Compound; Symmetry; System; Functional; Remark; Result
Ni2AgCuSn4; P-3m1; -; DFT-HSE06; -; wavenumber of the lowest-lying optical phonon at the Brillouin zone centre (negative if imaginary) 60.18 cm-1
VRuPd2; P4/mmm; -; vdW-DF-cx; doubtful: it includes the strain energy of another functional's geometry; formation energy per atom -0.1 eV atom⁻¹
PdSiS4; P2/m; -; rev-vdW-DF2; -; calculated energy band gap 0.2 eV
Cr3Te2Se2; C2/m; AFM stacking of FM (010) layers; DFT-r2SCAN; -; "DOS within ~0.4 eV of EF 0.319 states/eV per atom; max. atomic spin moment ms 3.417 μ_B; ΔE vs. ferromagnetic start 76.50 meV per Cr atom"
Pb5Ge6C; P3m1; lattice parameters set to Sn5Ge6C values; DFT-r2SCAN; -; "power reflection coefficient at 589 nm 43.50 %; n(589 nm) 3.683; imaginary refractive index (589 nm) 2.036; n(193 nm) 0.845; imaginary refractive index (193 nm) 2.288"
NaCuSe; Cmme; -; AM05; -; calculated smallest valence-to-conduction band gap at the same k-point 2.130 eV
LaHfSbO6; P312; +0.5% biaxial strain in the (11-20) plane; DFT-r2SCAN; -; strain perpendicular to the (11-20) plane -0.446 %
MnP-type PdGe; -; -; LAK; -; DOS within ~0.2 eV of EF 0.225 states/eV per atom